When Cu2ZnCl4 (P-42m) is calculated with PET-OMat-S (machine-learned potential), the bulk modulus is 27 GPa. We ran GGA-PBEsol on GaHg2CuTe3S (P1, #1) and found that its bulk modulus is 52 GPa.